Simulation summary

compound & space group & system & method & result \\
\hline
Zr$_{2}$GaN (zirconium gallium nitride) & R3m & - & vdW-DF2 & heat of formation -1.1 eV/atom \\
Ti3Ir2Ga3 & P-62m & on the lattice of Ti3Co2Ga3 & HSE06 hybrid DFT & wavenumber of the lowest-lying optical phonon at the Brillouin zone centre (negative if imaginary) 123.0 cm^-1 \\
Hf$_{2}$TiS$_{6}$ (hafnium titanium sulfide) & P$\bar{3}$m1 & - & HSE06+D3(BJ) & heat of formation -1.8 eV/atom \\
CaMgTe2 & R-3m & -2.4% biaxial strain in the (0001) plane & r2SCAN meta-GGA & (0001) out-of-plane strain 1.637 % \\